DFT results

When YScB$_4$ (space group Immm) is calculated with vdW-DF-cx (remark: doubtful: it includes the strain energy of another functional's geometry), the enthalpy of formation is -0.75 eV per atom.
We ran PBEsol+SOC on Sc$_2$PtAg (space group P4/mmm) and found that its average electron speed at the Fermi level is 4.803 10⁵ m/s.
When TiHfGaAl (space group Pmmm) is calculated with HISS, the calculated bandgap energy is 0.00 eV.
We ran BEEF-vdW on WSiGe (space group P3$_2$12) and found that its bulk modulus K is 193 GPa.
We ran PET-OMat-S (machine-learned potential) on Ta5W (space group P-1) and found that its cell volume per atom is 17.9 Å³/atom.
When N (space group P63/mmc) (+1.5% uniaxial strain along [11-20]) is calculated with DFT-LDA, the strain energy is -0.014 meV atom⁻¹ and the applied uniaxial stress (σ > 0 for tension) is 0.040 GPa.
When Cs$_6$OTeS (space group P3m1) is calculated with optPBE-vdW (remark: doubtful: the cell and its end members may not have kept one structure), the energy relative to the composition-weighted average of Cs$_6$OTe$_2$ and Cs$_6$OS$_2$ in their P$\bar{3}$m1 forms is 11.86 meV atom⁻¹.
We ran PBEsol+DMFT on ZrTiAg (space group I4mm) and found that its maximum PM-phase persistent d-shell moment is 0.133 μB, its maximum instantaneous local moment of a d shell is 1.662 μB and its quasiparticle mass enhancement factor m*/m$_b$ is 1.113.